Calculated properties

- a-GeSe, one Ar atom, at one cell's lowest site, centred 2.75 Å from the nearest atom of the undisturbed glass, closest contact Ar to Ge 3.24 Å: rev-vdW-DF2 on r2SCAN+rVV10 geometries (remark: not checked against measurements; a learned potential made the glass) solution energy (from the free gas, negative if bound) 0.33 eV
- PtAl2 (platinum dialuminide) (Fm-3m), Ti_Al center, rich limits set by the pure elements or spontaneous vacancies, ignoring other compounds: r²SCAN (remark: not checked against measurements) solution energy (Pt-rich, Ti from bulk Ti) -1.00 eV, solution energy (Al-rich, Ti from bulk Ti) 0.45 eV
- Al3Ni2 (P-3m1), Cl trapped at a vacancy of Al, the lowest of the inequivalent Al sites, Cl next to 3 Al and 1 Ni, host Ni displaced off the lattice sites, including the vacancy's formation, Cl taken from HCl with release of H2, removed Al referred to the pure element: r2SCAN+rVV10 on rescaled r2SCAN geometries (remark: not checked against measurements) solution energy (without zero-point energy) 3.48 eV, solution energy (with zero-point energy from r2SCAN) 3.46 eV
- TiSi (Pnma), Re on Si's site: r²SCAN (remark: not checked against measurements) solution energy (against bulk Re and bulk Si) 2.41 eV
- NbB2 (niobium diboride) (P6/mmm), F trapped at a vacancy of Nb, F next to 1 B, host B displaced off the lattice sites, including the vacancy's formation, F taken from HF with release of H2, removed Nb referred to the pure element: RPBE on rescaled r2SCAN geometries (remark: not checked against measurements; the real crystal is probably full of vacancies, unlike this ideal one) solution energy (without zero-point energy) 4.47 eV, solution energy (with zero-point energy from r2SCAN) 4.46 eV
- Ta (tantalum) (Im-3m), He_i center, most stable site, He next to 4 Ta, He taken from He gas: r²SCAN (remark: not checked against measurements) solution energy (without zero-point energy) 3.38 eV, solution energy (with zero-point energy) 3.48 eV
- an extra Ag atom in amorphous HfO2, charge +2, Fermi level at mid-gap, mean over cells' lowest sites: HSE06 on r2SCAN geometries (remark: not checked against measurements; a learned potential made the glass; charge or spin leaves the guest in some cells; the glass settled further in some cells) solution energy (against a free Ag atom) 0.86 eV
- Al3Ru2 (I4/mmm), Mn_Ru center, rich limits set by the pure elements or spontaneous vacancies, ignoring other compounds: optB86b-vdW on r2SCAN geometries (remark: not checked against measurements) solution energy (Ru-rich, Mn from bulk Mn) 1.13 eV, solution energy (Al-rich, Mn from bulk Mn) -0.54 eV
- an extra Ag atom in amorphous SiO2 with one OH group to six Si, charge +1, Fermi level at mid-gap, mean over cells' lowest sites: r²SCAN (remark: not checked against measurements; the glass is a bond-switching model) solution energy (against bulk Ag) 1.29 eV, solution energy (against a free Ag atom) -1.59 eV
- a-GeO2, one NH3 molecule, at one cell's lowest site, centred 2.45 Å from the nearest atom of the undisturbed glass, closest contact H to O 1.96 Å: rev-vdW-DF2 on r2SCAN+rVV10 geometries (remark: not checked against measurements; a learned potential made the glass) solution energy (from the free gas, negative if bound) -1.27 eV
- Ni3Si (trinickel silicide) (Pm-3m), vanadium incorporated on the Si sublattice: r²SCAN (remark: not checked against measurements) solution energy (against bulk V and bulk Si) 0.97 eV
- MoN (molybdenum mononitride) (Pnma), Sc_Mo center, rich limits set by the pure elements or spontaneous vacancies, ignoring other compounds: RPBE on r2SCAN geometries (remark: not checked against measurements; the perfect host can distort, which makes this less sure) solution energy (Mo-rich, Sc from bulk Sc) -2.38 eV, solution energy (N-rich, Sc from bulk Sc) -2.82 eV
- Ti3SiC2 (titanium silicon carbide) (P63/mmc), Ga_C center: r²SCAN (remark: not checked against measurements) solution energy (against bulk Ga and diamond) 4.64 eV
- HfN (hafnium nitride) (Fm-3m), Pd_N center, rich limits set by the pure elements or spontaneous vacancies, ignoring other compounds: optB86b-vdW on r2SCAN geometries (remark: not checked against measurements) solution energy (Hf-rich, Pd from bulk Pd) 3.00 eV, solution energy (N-rich, Pd from bulk Pd) 4.66 eV
- TaN (tantalum nitride) (P-6m2), S trapped at a vacancy of N, S next to 6 Ta and 8 N, including the vacancy's formation, S taken from H2S with release of H2, removed N referred to the pure element: RPBE on rescaled r2SCAN geometries (remark: not checked against measurements) solution energy (without zero-point energy) 2.76 eV, solution energy (with zero-point energy from r2SCAN) 2.72 eV
- WC (P-6m2), Rh on C's site: PBEsol on r2SCAN geometries (remark: not checked against measurements) solution energy (against bulk Rh and diamond) 7.57 eV
- CNTi2 (I41/amd), Hf_Ti center, an ordered alloy: RPBE on r2SCAN geometries (remark: not checked against measurements) solution energy (against bulk Hf and bulk Ti) 0.27 eV
- extra Ti atom in porous organosilicate glass (SiCOH) with two methyl groups to three Si, charge +1, Fermi level at mid-gap, mean over cells' lowest sites: DD-PBE0 on r2SCAN geometries (remark: not checked against measurements; the glass is a bond-switching model) solution energy (against a free Ti atom) -3.12 eV
- Pd2Si (palladium silicide) (P-62m), Ag_Si center, the lowest of the inequivalent sites, rich limits set by the pure elements or spontaneous vacancies, ignoring other compounds: PBEsol on r2SCAN geometries (remark: not checked against measurements) solution energy (Pd-rich, Ag from bulk Ag) 0.02 eV, solution energy (Si-rich, Ag from bulk Ag) 2.32 eV
- amorphous hydrogenated silicon-rich nitride (SiN:H) with 13 atomic percent hydrogen (simulation cell Si52N56H16), one triplet O2 molecule, at one cell's lowest site, centred 2.36 Å from the nearest atom of the undisturbed glass, closest contact O to H 2.46 Å: r2SCAN+rVV10 (remark: not checked against measurements; the glass is a bond-switching model; the search can miss sites where the gas takes an electron or reacts) solution energy (from the free gas, negative if bound) -0.25 eV, zero-point correction to the solution energy 0.02 eV
- a-CaMgSi2O6, one He atom, at one cell's lowest site, centred 2.39 Å from the nearest atom of the undisturbed glass, closest contact He to Ca 2.43 Å: PBE0-D3(BJ) on r2SCAN+rVV10 geometries (remark: not checked against measurements; a learned potential made the glass) solution energy (from the free gas, negative if bound) 0.07 eV
- RhSi (Pnma), Ti on Si's site, rich limits set by the pure elements or spontaneous vacancies, ignoring other compounds: PBEsol on r2SCAN geometries (remark: not checked against measurements) solution energy (Rh-rich, Ti from bulk Ti) -0.52 eV, solution energy (Si-rich, Ti from bulk Ti) 1.25 eV
- excess Ta atom in non-crystalline Ni55W45, relaxed from the largest voids, mean over sites: RPBE on r2SCAN geometries (remark: not checked against measurements; a learned potential made the glass) solution energy (against bulk Ta) 0.01 eV, solution energy at the easiest hop's saddle (against bulk Ta) 2.30 eV
- RhAl (rhodium aluminide) (Pm-3m), Ru_Rh center: r²SCAN (remark: not checked against measurements) solution energy (against bulk Ru and bulk Rh) 0.30 eV
- an extra Sn atom in hydrogenated amorphous silicon carbonitride (SiCN:H) with 21% H, charge +1, Fermi level at mid-gap, mean over cells' lowest sites: r²SCAN (remark: not checked against measurements; the glass is a bond-switching model; the guest binds to a flaw of the glass in some cells; the glass settled further in some cells; charge or spin leaves the guest in some cells) solution energy (against bulk Sn) 2.36 eV, solution energy (against a free Sn atom) -0.77 eV
- Ta2N (ditantalum nitride) (P-31m), Os_N center, the lowest of the inequivalent sites: r²SCAN (remark: not checked against measurements) solution energy (against bulk Os and N2) 8.12 eV
- AlCTa2 (P63/mmc), Y_Al center: optB86b-vdW on r2SCAN geometries (remark: not checked against measurements) solution energy (against bulk Y and bulk Al) 1.80 eV
- N2TaTi (I41/amd), Pt_N center, an ordered alloy: RPBE on r2SCAN geometries (remark: not checked against measurements) solution energy (against bulk Pt and N2) 5.16 eV
- NbSi2 (niobium disilicide) (P6222), Sc_Nb center: optB86b-vdW on r2SCAN geometries (remark: not checked against measurements) solution energy (against bulk Sc and bulk Nb) 0.32 eV
- AuAl2 (purple plague) (Fm-3m), Mg_Al center, rich limits set by the pure elements or spontaneous vacancies, ignoring other compounds: r²SCAN (remark: not checked against measurements) solution energy (Au-rich, Mg from bulk Mg) -0.64 eV, solution energy (Al-rich, Mg from bulk Mg) 0.09 eV
- additional titanium atom in an amorphous Si-rich SiN:H matrix with 13 atomic percent hydrogen, charge +4, Fermi level at mid-gap, mean over cells' lowest sites: PBEsol on r2SCAN geometries (remark: not checked against measurements; the glass is a bond-switching model; an electronic state is unsure; the guest binds to a flaw of the glass in some cells) solution energy (against bulk Ti) 5.52 eV, solution energy (against a free Ti atom) -0.31 eV
- AlIr (Pm-3m), Ru_Ir center: optB86b-vdW on r2SCAN geometries (remark: not checked against measurements) solution energy (against bulk Ru and bulk Ir) -0.25 eV